DFT results

Crystal & Space group & Case & Theory & Remark & Result \\
\hline
PbSn$_5$Te$_6$(010) surface & C2/m & slab thickness = 13.4 Å & SCAN+rVV10 & doubtful: it includes the strain energy of another functional's geometry & specific surface energy 0.35 J m⁻² \\
TlScGeBr6 & P312, trigonal & - & PBEsol & - & c$_{13}$ 12.67 GPa; c$_{33}$ 14.32 GPa; c$_{44}$ 7.83 GPa; VRH Poisson's ratio 0.339; polycrystalline longitudinal elastic wave velocity v$_l$ 2.362 km s⁻¹; isotropic aggregate V$_S$ 1.167 km s⁻¹ \\
MgSn$_4$ZnO$_6$ & Cm & - & LDA & - & calculated lowest direct bandgap 1.012 eV \\
CsInBiH & P3m1 & - & PET-MAD-S 1.6 (machine-learned potential) & without LO-TO splitting & highest optical phonon frequency at Γ 1473 cm⁻¹ \\
Sr2CaI6 & - & neutral Ca vacancy in a sheet, 45-atom cell & r²SCAN & - & electron affinity (EA) 5.92 eV \\
LaIr$_2$Ge$_2$(100) surface & P4/nmm & slab thickness = 6.4 Å & r²SCAN & - & DOS near E$_F$ (about ±0.2 eV) 0.466 states/eV per atom \\
Pd$_5$In$_6$ & C2/m & neutral vacancy on the In sublattice (13-fold site), in the palladium-rich limit, using a cell of 33 atoms & PBEsol & - & defect formation enthalpy ΔH$_f$ 0.53 eV \\
BaYMn$_4$P$_4$ & P4/mmm & Sb replacing P (4-fold site), on 1 of 16 sublattice sites & HSE06 & - & DOS near E$_F$ (about ±0.4 eV) 0.368 states/eV per atom; electron spin polarization in an energy window around E$_F$ -21.78 %; total magnetic moment per cell 58.05 Bohr magnetons; maximum atom-resolved spin moment 3.583 Bohr magnetons \\
Nb$_2$Ni$_3$Al & P6$_3$/mmc & - & PBEsol & - & c$_{33}$ 374.8 GPa; c$_{44}$ 79.44 GPa; maximum phonon frequency at Γ (simulation cell) 430.9 cm⁻¹; VRH Poisson's ratio 0.292; polycrystalline longitudinal elastic wave velocity v$_l$ 6.425 km s⁻¹; isotropic aggregate V$_S$ 3.484 km s⁻¹ \\
Sc$_6$Zr$_3$SO$_2$ & C2/m & - & MACE-MPA-0 (machine-learned potential) & - & V/N 18.8 A^3/atom \\
CrIn2TeO8 & Cmmm, orthorhombic & - & r²SCAN+rVV10 & - & maximum atom-resolved spin moment 1.826 Bohr magnetons \\
WZ aluminum arsenide(11$\bar{2}$0) surface & - & slab thickness = 10.0 Å & PET-OMAD-S (machine-learned potential) & - & specific surface energy 0.72 J m⁻² \\